DFT results

BCl3 on an initially clean (100) surface of Si0.5Ge0.5 with tilted (buckled) dimers in a p(2×2) arrangement, molecular adsorbate, areal density 0.82 nm⁻² by r²SCAN+rVV10 (remark: one random arrangement of the alloy; at best metastable, as a reacted form is lower in r2SCAN+rVV10) → shortest nonbonded distance from adsorbate B to surface Ge 3.26 Å, largest change in B-Cl bond length on adsorption 0.018 Å